Computed values

AlLaNi (P-62m, no. 189), on the lattice of LaNiZn by PBE -> ⟨dNN⟩ 2.763 Å, average Al-site bond length (12 nearest neighbors) 3.030 Å
Ba2LaNbO6 (Fm-3m), on the lattice of Ba2LuNbO6 by PBE -> ⟨dNN⟩ 2.189 Å, average La-site bond length (6 nearest neighbors) 2.265 Å
BiHf2NaO6 (R3, no. 146), on the lattice of NaBiTi2O6 by r²SCAN -> ⟨dNN⟩ 2.039 Å, avg. 1NN shell distance (Hf site) 2.013 Å
ordered Hf0.5Zr0.5O2 (Pc, no. 7), -2.4% biaxial strain in the (001) plane, other dimensions held by r²SCAN -> ⟨dNN⟩ 2.036 Å, minimum first-shell distance around O 2.003 Å, maximum distance from O to its first-shell neighbors 2.202 Å
PbSnCSe (P3m1), on the lattice of PbSnCS by rev-vdW-DF2 -> ⟨dNN⟩ 2.478 Å, average Se-site bond length (4 nearest neighbors) 2.806 Å
NiPdSi2 (P21/m, no. 11), on the lattice of PtPdSi2 by PBEsol -> ⟨dNN⟩ 2.390 Å, average Ni-site bond length (10 nearest neighbors) 2.616 Å
S2Se2SnV (P3m1, no. 156), on the lattice of NbSnS2Se2 by rev-vdW-DF2 -> ⟨dNN⟩ 2.539 Å, average V-site bond length (6 nearest neighbors) 2.495 Å
high cristobalite (O2Si), +2.4% uniaxial strain along [001], other dimensions held by PBE -> ⟨dNN⟩ 1.629 Å, minimum first-shell distance around O 1.629 Å, maximum distance from O to its first-shell neighbors 1.629 Å